SiBr2N(CH3)2(ads) → SiBrN(CH3)2(ads) + Br(ads) on Si-terminated NbSi2(10-12) | rev-vdW-DF2 | Si-Br bond length in the transition state (breaking bond) 2.84 Å | ν_imag of the transition state (magnitude, slab frozen) 48 1/cm | Q_ads^TS (Bader, net) -0.81 e | ΔE_ZPE‡ for the forward reaction -0.03 eV
reaction SiBr2Cl* → SiBrCl* + Br* on Si-terminated ZrSi2(021) (axes c < a < b) | rev-vdW-DF2 | Si-Br bond length in the transition state (breaking bond) 2.85 Å | ν_imag of the transition state (magnitude, slab frozen) 18 1/cm | Q_ads^TS (Bader, net) -0.74 e | ΔE_ZPE‡ for the forward reaction -0.03 eV
surface reaction SiBr* + H* → HBr* + Si* on the Si-terminated TaSi2(10-12) surface | rev-vdW-DF2 (remark: the surface itself rearranges; an earlier saddle may be higher) | Si-Br bond length in the transition state (breaking bond) 3.48 Å | Br···H distance in the TS geometry (bond making) 1.65 Å | ν_imag of the transition state (magnitude, slab frozen) 138 1/cm | Q_ads^TS (Bader, net) -0.46 e | ΔE_ZPE‡ for the forward reaction -0.10 eV
the reaction SiBr3N(CH3)2* → SiBr2N(CH3)2* + Br* on Si-terminated hexagonal MoSi2(10-11) | rev-vdW-DF2 (remark: the saddle is mainly another motion than the bond's breaking) | Si-Br bond length in the transition state (breaking bond) 2.25 Å | ν_imag of the transition state (magnitude, slab frozen) 25 1/cm | Q_ads^TS (Bader, net) -0.33 e | ΔE_ZPE‡ for the forward reaction 0.00 eV
the reaction SiBr3N(CH3)2* → SiBr2N(CH3)2* + Br* on Si-terminated TiSi(210) (axes b < c < a) | rev-vdW-DF2 (remark: the saddle is mainly another motion than the bond's breaking) | Si-Br bond length in the transition state (breaking bond) 2.27 Å | ν_imag of the transition state (magnitude, slab frozen) 46 1/cm | Q_ads^TS (Bader, net) -0.25 e | ΔE_ZPE‡ for the forward reaction 0.02 eV
dissociation of SiBr* into Br* and Si* on Si-terminated C54 TiSi2(111) | rev-vdW-DF2 | Si-Br bond length in the transition state (breaking bond) 2.71 Å | ν_imag of the transition state (magnitude, slab frozen) 59 1/cm | Q_ads^TS (Bader, net) -0.41 e | ΔE_ZPE‡ for the forward reaction -0.02 eV
splitting of adsorbed SiBr2I into adsorbed SiBrI and one bromine adatom on the silicon-terminated (210) face of HfSi (axis lengths b < c < a) | rev-vdW-DF2 | Si-Br bond length in the transition state (breaking bond) 2.98 Å | ν_imag of the transition state (magnitude, slab frozen) 68 1/cm | Q_ads^TS (Bader, net) -0.86 e | ΔE_ZPE‡ for the forward reaction -0.01 eV
SiBr3(ads) → SiBr2(ads) + Br(ads) on Si-terminated Mo3Si(110) | rev-vdW-DF2 | Si-Br bond length in the transition state (breaking bond) 3.12 Å | ν_imag of the transition state (magnitude, slab frozen) 74 1/cm | Q_ads^TS (Bader, net) -0.58 e | ΔE_ZPE‡ for the forward reaction -0.01 eV
loss of one Br atom from adsorbed SiBr2(CH3)2 to the W(110) surface, leaving SiBr(CH3)2* and Br* | rev-vdW-DF2 (remark: the barrier may be too low, as DFT didn't follow the whole path) | Si-Br bond length in the transition state (breaking bond) 2.46 Å | ν_imag of the transition state (magnitude, slab frozen) 104 1/cm | Q_ads^TS (Bader, net) -0.17 e | ΔE_ZPE‡ for the forward reaction -0.02 eV
the reaction SiBrCH3* → SiCH3* + Br* on Si-terminated tetragonal WSi2(112) | rev-vdW-DF2 | Si-Br bond length in the transition state (breaking bond) 2.43 Å | ν_imag of the transition state (magnitude, slab frozen) 33 1/cm | Q_ads^TS (Bader, net) -0.13 e | ΔE_ZPE‡ for the forward reaction -0.01 eV